interstitial C atom close to the interface between SiO₂ and 4H-SiC(112̄0), 2.5 Å into the amorphous SiO2 from interface 2, bonded to 2 O + 1 Si at charge +2, bonded to 2 O + 1 Si at charge -2
functional: hybrid DFT (HSE06)
remark: one site in one model; includes a wider rearrangement of the stack; its rebonding leaves an atom further out short of a bond; this method missed its lab check
thermodynamic transition level ε(0/-1) relative to the 4H-SiC valence band maximum: 2.81 eV
0/-1 ionization level below the CBM of 4H-SiC: 0.32 eV
thermodynamic transition level ε(0/-1) relative to the valence band maximum of amorphous SiO₂: 4.97 eV
EC − Et (0/-1, a-SiO₂): 2.50 eV
thermodynamic transition level ε(-1/-2) relative to the 4H-SiC valence band maximum: 3.12 eV
-1/-2 ionization level below the CBM of 4H-SiC: 0.01 eV